First-principles data

## hexagonal CaPd2Pt3 (P6/mmm, No. 191)
r²SCAN results
ρ_calc: 12.89 g/cm3
energy relative to competing phases: 11 meV/atom
energy of cohesion: 5.10 eV atom⁻¹
D(EF): 0.58 per eV per atom

## (10-12) hexagonal LaScCu4 surface (P6/mmm, No. 191)
r²SCAN results
r2SCAN molecular adsorption energy of CH4: -0.17 eV

## (0001) rhombohedral Hf5Ga2C3 surface (R-3m, No. 166)
r²SCAN results
energy of hydrogen adsorption with the regularized-restored SCAN (r²SCAN) functional: -1.56 eV

## monazite-type NdAsO4, neutral V_O
r²SCAN results
remark: 4f moments left out
change in net magnetic moment per vacancy: 0.00 μ_B

## orthorhombic Rb5DyO4 (Pmmn, No. 59)
r²SCAN results
remark: 4f moments left out
magnetic moment per atom: 0.0 Bohr magnetons per atom

## monoclinic Bi4MoSi5O18 (Pm, No. 6)
HSE06 results
remark: the magnetic order is undecided
maximum local magnetic moment: 0.94 μ_B
net magnetization: 0.00 T
energy advantage of parallel spin alignment over the best alternative arrangement: -1 meV per magnetic atom

## orthorhombic CsCuZrSe3 (Cmcm, No. 63)
r²SCAN results
heat of formation: -1.3 eV atom⁻¹

## triclinic Sr2Sc2(B2O5)(BO3)2 (P-1, No. 2)
r²SCAN results
elongation of the equilibrium morphology: 1.22
particle flatness (Wulff model): 1.57
Wulff area fraction of the main facet family: 29 %
Wulff-averaged surface energy: 0.84 J/m²
formation energy of a 5 nm nanoparticle: -3.084 eV atom⁻¹
Wulff crystal sphericity: 0.861